According to HSEsol, Hf2Pd9Bi (space group P4/mmm) has a DOS within ~0.4 eV of E_F of 0.275 states/eV per atom.
At the BEEF-vdW level, L12 Ni3Sn (space group Pm-3m) shows a DOS within ~0.4 eV of E_F of 0.943 states/eV per atom.
At the WC level, Pd2In3 (space group P-3m1) (remark: doubtful) shows a DOS within ~0.4 eV of E_F of 0.328 states/eV per atom.
According to r2SCAN-L, Ca2Pt4CuGe3 (space group P-4m2) has a DOS within ~0.4 eV of E_F of 0.487 states/eV per atom.
According to r2SCAN, Fe4PdNi7 (space group Cmmm) has a DOS within ~0.4 eV of E_F of 0.842 states/eV per atom, a spin polarization near the Fermi level of -66.11 %, a maximum local spin moment of 3.069 Bohr magnetons and an enthalpy of mixing ΔH_mix from the Cmmm end members Fe5Ni7 and Pd5Ni7 of -6.271 meV per atom.
According to HSE06, Ba3OsRu2Rh3P6 (space group F222) has a DOS within ~0.4 eV of E_F of 0.286 states/eV per atom and an enthalpy of mixing ΔH_mix from the I-4m2 end members BaRuRhP2 and BaOsRhP2 of -2.031 meV per atom.
According to PBEsol, a substitutional N impurity at the O site in MnRhAsO (space group P4/nmm) (site fraction 1/8) has a DOS within ~0.4 eV of E_F of 0.366 states/eV per atom, a total magnetic moment per cell of 0.004 Bohr magnetons and a maximum local spin moment of 3.597 Bohr magnetons.
At the r2SCAN level, a neutral Hf-on-Zr antisite defect (site 2 of 2) in ScHfZr6 (space group P-6m2) (calculated in a cell of 24 atoms) shows a DOS within ~0.4 eV of E_F of 0.847 states/eV per atom.
At the PBEsol level, a neutral B self-interstitial in BaRu2BP (space group I4mm) (calculated in a cell of 25 atoms) shows a DOS within ~0.4 eV of E_F of 0.497 states/eV per atom.
According to HSE06, Ca2Pt4AgGa3 (space group P-4m2) has a DOS within ~0.4 eV of E_F of 0.305 states/eV per atom.
At the HSE03 level, a substitutional Cd impurity at the Al site (4-fold site) in Ba5InAl5 (space group P-6m2) (site fraction 1/15) (remark: doubtful: the cells may differ in a second way, such as a distortion that only some of them made, so their differences needn't come from the stated change) shows a DOS within ~0.4 eV of E_F of 0.576 states/eV per atom.
At the r2SCAN level, a substitutional Te impurity at the S site in NaCl-type scandium monosulfide (site fraction 1/16) shows a DOS within ~0.4 eV of E_F of 0.542 states/eV per atom.
At the r2SCAN+rVV10 level, Sc2MoGa5 (space group I4mm) shows a DOS within ~0.4 eV of E_F of 0.398 states/eV per atom.
According to r2SCAN, a neutral C interstitial in Ta6NbMo (space group Cmmm) (32-atom cell) has a DOS within ~0.4 eV of E_F of 1.037 states/eV per atom.
At the LDA level, the neutral Mo vacancy (site 2 of 4) in TiMo7 (space group P2/m) (calculated in a cell of 32 atoms) shows a DOS within ~0.4 eV of E_F of 0.728 states/eV per atom.
According to PBEsol, a substitutional In impurity at the Si site (next to 4 Mo, 1 Si and 4 Ti) in Ti2Mo3Si4 (space group P21/c) (site fraction 1/16) has a DOS within ~0.4 eV of E_F of 0.706 states/eV per atom.